Calculated properties

With HISS, we obtain for Ge on In's site near the interface of amorphous HfO2 on amorphous In3GaZn2O8 (0.7 Å into the amorphous In3GaZn2O8 from interface 2, at a site bonded to 6 O) (remark: one site in one model; shallow levels aren't counted) an equilibrium charge state over the entire bandgap of amorphous In₃GaZn₂O₈ of 1 e.